Calculated properties

Task: estimate the r2SCAN-D4/SMD//B3LYP-D4 result for the aqueous cleavage of the Si-Si bond of SiH(OSiH3)2-SiH3 (a cluster model of silicon's native oxide) by water (helped by H3PO4) (3 further explicit waters, etchant at 1 mol/L, associative path) (remark: this method missed its lab check; the change with temperature is unreliable).
Answer: log10 of the Eyring rate per bond in s⁻¹ (80 °C, 1 mol/L of etchant) -4.4 and log10 of the Eyring rate per bond in s⁻¹ (160 °C, 1 mol/L of etchant) -3.2

Q: What does LDA give for wurtzite GaN with Be on 4.17% of the cation sites and Sn on 4.17% of the cation sites (stress-free, one quasi-random Ga44Be2Sn2N48 cell, lowest unconstrained path found for polarization reversal in 48 formula units) (remark: not checked against measurements)?
A: The switching barrier is 116.1 meV per formula unit.

Q: What does r2SCAN ΔSCF on r2SCAN+rVV10 geometries give for a Si atom (in C3H9Si; bonded to 3 C, and to O of the surface) of reacted SiMe3Cl (split into C3H9Si (on O) and Cl (on Ga)) on bare β-Ga2O3(010) (coverage 0.73 per nm²) (remark: not checked against measurements; the surface is metastable, as it has a lower form; other products may be lower)?
A: The core-level Si 2p3/2 binding-energy shift (relative to Si bonded to 3 C and Cl in gaseous SiMe3Cl) is -0.07 eV, the initial-state part of the Si 2p3/2 shift (relative to Si bonded to 3 C and Cl in gaseous SiMe3Cl) is 0.93 eV and the final-state (screening) part of the Si 2p3/2 shift (relative to Si bonded to 3 C and Cl in gaseous SiMe3Cl) is -1.00 eV.

Task: estimate the ωB97M-V/SMD//B3LYP-D4 result for H₃PO₄-assisted water cleavage of the B–N bond, BN cluster model B(NH₂)₂-NHB(NH₂)₂, aqueous (3 further explicit waters, etchant at 1 mol/L, associative path) (remark: this method missed its lab check; the change with temperature is unreliable; probably overstates the barrier, as another protonated group would leave first).
Answer: Gibbs energy barrier at 80 °C (largest rise from the reactants or any minimum reached first) 66.1 kJ/mol, log10 of the Eyring rate per bond in s⁻¹ (80 °C, 1 mol/L of etchant) 3.1, Gibbs energy barrier at 160 °C (largest rise from the reactants or any minimum reached first) 66.7 kJ/mol and log10 of the Eyring rate per bond in s⁻¹ (160 °C, 1 mol/L of etchant) 4.9

Task: estimate the DD-r2SCAN result for a vacancy–H defect pair (V_Cd–Hᵢ) in zinc blende cadmium telluride (F4̄3m) (in its lowest form at each charge) (remark: not checked against measurements).
Answer: lowest principal value of the elastic dipole (positive if it expands the crystal) (charge -1, Fermi level at the valence band top) -5.4 eV, middle principal value of the elastic dipole (positive if it expands the crystal) (charge -1, Fermi level at the valence band top) -4.2 eV and highest principal value of the elastic dipole (positive if it expands the crystal) (charge -1, Fermi level at the valence band top) -4.2 eV

Task: estimate the optB88-vdW//rev-vdW-DF2 result for the surface reaction MoBr₄* → MoBr₃* + Br* on silicon-terminated Mo₃Si(110) precovered with 3.7 N(CH₃)₂/nm² (1.35 nm² cell) (remark: the same calculation in rev-vdW-DF2 missed its lab check on clean surfaces' barriers; the layer rearranges into a higher form than its reference, and a lower one may exist; the search may have missed a lower arrangement of the layer; any barrier to entering the layer is left out).
Answer: energy of the transition state relative to the gas-phase reactant -1.91 eV

Task: estimate the r2SCAN+rVV10 result for the reaction Si-Si + H2 → Si-H + H-Si of one molecule with one Si-Si bond in silicon-rich hydrogenated amorphous silicon nitride (SiN:H) with 13% H (modelled as Si52N56H16) (at one 2.6 Å bond picked for a low transition state, with the attacked Si bonded to 2 N and 2 Si, and the leaving Si to 1 N and 3 Si at angles of 109°, 112° and 126° to the bond) (remark: the glass is a bond-switching model).
Answer: zero-point correction to the energy of the molecule beside the bond before it reacts (relative to the free gas and the empty glass) 0.06 eV and zero-point correction to the reaction energy (from the free gas and the empty glass) 0.20 eV

Q: What does r2SCAN+rVV10 on rev-vdW-DF2 geometries give for an ordered monolayer of the carboxylic acid C11H5F17O2 (R-COOH → RCOO* + ½ H2, R = 1H,1H,2H,2H-perfluorodecyl) on Ni(111) (clean surface) (3.21 molecules per nm², 1 per cell) (remark: not checked against measurements; uncertain by about 0.2 μB)?
A: The change in the ferromagnetic slab's spin moment on coating is 0.2 μB per molecule.

Q: What does harmonic transition-state theory on optB88-vdW//rev-vdW-DF2 give for the reaction MoCp2Cl2* → MoCpCl2* + (Cp)* on Mo(110) precovered with 5.7 CH3 per nm² (1.75 nm² cell) (remark: the same calculation in rev-vdW-DF2 missed its lab check on clean surfaces' barriers; any barrier to entering the layer is left out; no saddle, and the path may rise further; may be too fast, as any rise to the separated fragments isn't counted)?
A: The log10 of the reaction probability per collision from the gas (300 °C, if the layer doesn't block it) is 0.0.

Task: estimate the r2SCAN+rVV10 result for interstitial N at the coincidence interface of C54 TiSi2(001) with two sheets of graphene (one solute atom per 0.59 nm², matched at 1:4 surface cells, rotated by 0.1°, graphene strained by -2.8% and -3.4%, with a the shortest axis and c the longest) (remark: not checked against measurements; an idealized interface, with no sites tried inside the graphene; may depend strongly on the coverage; may not be fully relaxed; the fracture surfaces are metastable).
Answer: free-surface segregation energy from an interstitial site in bulk TiSi2 (negative if bound) (solute on the TiSi2 fracture surface) -2.64 eV

Q: What does DD-RSH-CAM give for a Be dopant on an Al site (BeAl) in YAG garnet (on the 24d site with 4 O neighbours at a mean 1.77 Å) (remark: this method missed its lab check on levels)?
A: The zero phonon line (electron capture at charge 0) is 5.51 eV, the relaxation energy (electron capture at charge 0) is 1.90 eV, the mean phonon energy (electron capture at charge 0) is 66 meV, the lower bound on the Huang Rhys factor (electron capture at charge 0) is 28.8, the classical barrier to nonradiative capture (electron capture at charge 0) is 1.71 eV and the emission peak if radiative (electron capture at charge 0) is 3.61 eV.

Task: estimate the DD-PBE0 on HSE06 geometries result for Y on Al's site next to Zn on Al's site in alpha-Al2O3 (R-3c) (charge +2, spin 3/2, about C1 symmetry, nucleus: Y with 8 O at 2.07 to 3.02 Å, part of the defect, 3.04 Å from the atom with the most spin) (remark: the ground state is unsure).
Answer: net spin on the atom (in its Voronoi cell) 0.010 electrons